[DFT (r2SCAN)] rhombohedral In6WO12 in R-3: electron density-of-states effective mass = 0.27 mₑ, N_c at 300 K = 3.6e+18 per cm³, energy separation to the next conduction band = 0.93 eV, hole effective mass m_h* = 7.0 mₑ, hole DOS mass m_dh = 11 mₑ, N_V (300 K) = 9.7e+20 per cm³
[r²SCAN+rVV10] monoclinic Al2(SO4)(OH)3Cl·6H2O in C2/c: electron density-of-states effective mass = 0.50 mₑ, N_c at 300 K = 8.9e+18 per cm³, energy separation to the next conduction band = 1.98 eV, hole effective mass m_h* = 18 mₑ, hole DOS mass m_dh = 16 mₑ, N_V (300 K) = 1.5e+21 per cm³